DFT results

Formula & Space group & System & Functional & Remark & Unpaired electrons (charge +1) & Unpaired electrons (charge 0) & Unpaired electrons (charge -1) & Local moment on the I atom (charge 0, in its PAW sphere) [μB] & Local moment on the I atom (charge -1, in its PAW sphere) [μB] \\
\hline
2H-MoS₂ & P6₃/mmc, #194 & I atom occupying a S lattice site & r²SCAN+rVV10 & the spin is unsure & 0.0 & 1 & 2 & 0.06 & 0.10 \\